1. zinc-blende InP, P-on-In antisite defect complexed with a substitutional Mg impurity at the In site, charge 0, spin 1/2, about C1 symmetry, nucleus: P with 1 P at 2.27 Å and 3 In at 2.61 to 2.68 Å, 4.0 Å from the atom with the most spin: DD-PBE0 on HSE06 geometries (remark: the isotropic part lacks core polarization) isotropic ³¹P hyperfine coupling a 92.5 MHz, axial ³¹P hyperfine coupling b (A∥ = a + 2b) 17.4 MHz
2. clean Si0.5Ge0.5(100)-p(2×2) with buckled dimers, O atom (bonded to 2 Si of the surface) of adsorbed atomic O, coverage 0.82 per nm²: r2SCAN ΔSCF on r2SCAN+rVV10 geometries (remark: not checked against measurements; one random arrangement of the alloy; a bond of the surface opens) core-level O 1s binding-energy shift (relative to O bonded to 2 H in gaseous H2O) -3.78 eV, initial-state part of the O 1s shift (relative to O bonded to 2 H in gaseous H2O) 0.83 eV, final-state (screening) part of the O 1s shift (relative to O bonded to 2 H in gaseous H2O) -4.61 eV
3. first saddle point along the Si–Ge bond-breaking path for SiF3-Ge(GeH3)3 (SiGe cluster model) + H2O in the aqueous phase, 3 further explicit waters, in pure water, associative path; at this point: Si-O forms and H transfer: ωB97M-V/SMD//B3LYP-D4 Si-Ge Wiberg bond order (bond to the leaving group) 0.88, intrinsic atomic orbital charge on the central Si 1.72 e, intrinsic atomic orbital charge on the leaving Ge -0.22 e, Si-O Wiberg bond order (forming bond) 0.25
4. LiNbO3-type TaLiO3, substitutional Au impurity at the Li site: r2SCAN with HSE06 band edges (remark: such peaks were too low in GaN) emission peak if radiative (electron capture at charge +2) 1.88 eV
5. a-GaZnO (Ga:Zn = 2:1), O atom (bonded to 2 Ga and 1 Zn; 2.86 Å from the defect) at an O vacancy with one H 3.4 Å away (charge +1; as H on metal; the missing O was bonded to 2 Ga and 1 Zn; the metals nearest to the vacant site are Ga at 1.7 Å, Ga at 2.0 Å, Zn at 2.1 Å, Ga at 3.3 Å and Zn at 3.4 Å): r2SCAN (remark: such values missed their lab check; a learned potential made the glass; the sign means little, as η is near 1) quadrupole coupling C_Q of ¹⁷O -4.43 MHz, field-gradient asymmetry η 0.93
6. F⁻-mediated splitting of Sc(OH)F(H2O)-OSc(OH)2(H2O) (Sc2O3 model cluster) at its Sc–O bond under aqueous conditions, 3 further explicit waters, etchant at 1 mol/L, a path on which the metal first binds the new group: LC-ωPBE-D3(BJ)/SMD//B3LYP-D4 (remark: this method missed its lab check; the metal has fewer neighbors than in many solids, so may react far more easily than its film; the metal may hold too few waters; ωB97M-V's barriers on metals are below measured ones; forms with a further bridge, which can be much lower, were left out) Gibbs energy barrier at 25 °C (largest rise from the reactants or any minimum reached first) 41.1 kJ/mol, log10 of the Eyring rate per bond in s⁻¹ (25 °C, 1 mol/L of etchant) 5.6
7. baddeleyite (ZrO2), O vacancy complexed with a substitutional Nb impurity at the Zr site, charge 0, spin 1/2, on the O site with 4 Zr at a mean 2.21 Å, about C1 symmetry, nucleus: O with 1 Nb at 2.04 Å and 2 Zr at 2.07 to 2.14 Å, 2.04 Å from the atom with the most spin: HSE06 isotropic ¹⁷O hyperfine coupling a 1.91 MHz, axial ¹⁷O hyperfine coupling b (A∥ = a + 2b) -4.82 MHz, net spin on the atom (in its Voronoi cell) 0.046 electrons, net p spin on the atom (in its PAW sphere) 0.011 electrons
8. zinc-blende GaAs (F-43m, cubic), Ga-on-As antisite defect complexed with an As-on-Ga antisite defect, charge -1, spin 1/2, about C3v symmetry, nucleus: Ga with 4 As at 2.44 to 2.46 Å, 2.46 Å from the atom with the most spin, mean of 6 alike: PBEsol on HSE06 geometries (remark: this charge is never the stable one) net spin on the atom (in its Voronoi cell) 0.017 electrons